Calculations on one impact of a neutral 25 eV Ar atom on partially Cl-substituted H–Si(111), one H per top Si atom before 7.8 H→Cl exchanges per nm² (normal incidence, b(Cl) = 1.72 Å and b(Si) = 1.72 Å, with Cl 2.1 Å above the top and Si at it, T$_{s}$ = 0 K) with RPBE molecular dynamics (remark: not checked against measurements; one trajectory, not a mean) yield a relaxed depth d of the Ar that remains, measured down from the host's highest atom of 1.7 angstrom, a distance from the Ar that stays to the nearest Si atom (after relaxing) of 2.68 Å, a number of lost slab bonds between the atoms that remain, after relaxing of 1 and a count of newly formed bonds among the remaining slab atoms after relaxation of 0.00.